Calculated properties

Ti6PtGe2 (P-62m) was studied in r2SCAN, where its unit-cell parameter a equals 7.197 Å and its cell length c equals 3.292 Å.